Simulation summary

SSbTi$_2$ (R3m), substitutional As on the Sb site, 1 in 16
functional: r2SCAN meta-GGA
substitutional energy: -0.63 eV

ordered Ga$_{0.8}$Al$_{0.2}$P$_{0.2}$Sb$_{0.8}$ (R3m), substitutional Si on the Ga site (site 3 of 4), 1 in 12
functional: r2SCAN meta-GGA
substitutional energy: 1.47 eV